Calculated properties

TiMg₂GeO₆ (space group R3), biaxial ε_∥ = -1.6%, (10-10) plane by DFT-PBE => total energy per atom referenced to zero strain 5.221 meV/atom, mean in-plane normal stress in the tension-positive convention -4.940 GPa